Crystal & Symmetry & Method & Result \\
\hline
UTl$_{2}$NaSe$_{4}$ & P2/m & r²SCAN+rVV10 & distance to the next valence band of its spin 0.41 eV \\
BiMnBaF & P4/nmm & r²SCAN+rVV10 & distance to the next valence band of its spin 0.00 eV \\
V$_{2}$ScO$_{6}$ & Cm & r²SCAN+U & distance to the next valence band of its spin 1.76 eV \\
C12H16Br2N4NiO4 & P21/c & r²SCAN+rVV10 & distance to the next valence band of its spin 0.00 eV; distance to the valence top of the other spin 0.42 eV \\
(H$_{3}$O)FeMo$_{2}$O$_{8}$·2H$_{2}$O & P1 & r²SCAN+U+rVV10 & distance to the next valence band of its spin 0.23 eV \\
PuSrLiO$_{5}$ & C2/c & DFT (r2SCAN) & distance to the next valence band of its spin 0.17 eV \\
V$_{3}$Na$_{2}$O$_{7}$ & P-3 & r²SCAN+U & distance to the next valence band of its spin 0.00 eV; distance to the valence top of the other spin 2.12 eV \\
MnBaS$_{3}$ & C2/c & DFT (r2SCAN) & distance to the next valence band of its spin 0.06 eV \\